## hydroxylated α-cristobalite SiO2(101) (single silanols, 4.9 OH/nm²), C atom (in C9H23HfN2O; bonded to 3 H and C; one of 4 alike) of the adsorbed product of the step O-Hf(NEtMe)3* + iPrOH → O-Hf(NEtMe)2(OiPr)* + HNEtMe (earlier: Hf(NEtMe)4 binds at O-H and loses NEtMe as HNEtMe), 0.61 nm⁻² coverage
PBEsol ΔSCF on r2SCAN+rVV10 geometries results
remark: not checked against measurements; the product may have lower forms
core-level C 1s binding-energy shift (relative to C bonded to 3 H and C in gaseous iPrOH): -0.72 eV

## amorphous Al2O3 surface at a coverage of 7.2 OH per nm², C atom (bonded to 2 H and 2 C; C-C 1.48 to 1.52 Å) of intact adsorbed butanal, 0.90 nm⁻² coverage
PBEsol ΔSCF on r2SCAN+rVV10 geometries results
remark: not checked against measurements; one small patch, and a learned potential made the glass; the surface is metastable, as it has a lower form; less sure, as electrons probably drifted into a level that the hole pulls down
core-level C 1s binding-energy shift (relative to C bonded to 2 H and 2 C in gaseous butanal, 1.50 and 1.52 Å from its heavy neighbours): 0.07 eV

## O(2×1)/Mo(110) with threefold-hollow adsorption at θ_O = 0.5, C atom (bonded to 3 H and C) of intact adsorbed EtSH, 0.89 nm⁻² coverage
r2SCAN ΔSCF on r2SCAN+rVV10 geometries results
remark: not checked against measurements; at best metastable, as a reacted form is lower; the hole is probably overscreened in this small cell
core-level C 1s binding-energy shift (relative to C bonded to 3 H and C in gaseous EtSH, after adding the adsorbate-free surface's work function): -0.40 eV
final-state (screening) part of the C 1s shift (relative to C bonded to 3 H and C in gaseous EtSH, after adding the adsorbate-free surface's work function): -1.73 eV

## bare Ru(0001), C atom (bonded to H and 2 C, and to Ru of the surface; one of 4 alike) of intact adsorbed MgCp2, coverage 0.99 per nm²
RPBE ΔSCF on r2SCAN+rVV10 geometries results
remark: not checked against measurements; partly dissociated, with a bond stretched by over 18%
core-level C 1s binding-energy shift (relative to C bonded to H, 2 C and Mg in gaseous MgCp2, after adding the adsorbate-free surface's work function): -0.98 eV

## diamond cubic silicon, C-Sb pair (C_{Si}–Sb_{Si}), charge -1, atom: C with 3 Si at 1.87 to 1.89 Å, part of the defect
PBEsol ΔSCF on r2SCAN geometries results
remark: such values missed their lab check; one k-point can split like atoms by about 0.3 eV
core-level C 1s binding-energy shift (relative to C on Si's site at charge 0): -1.86 eV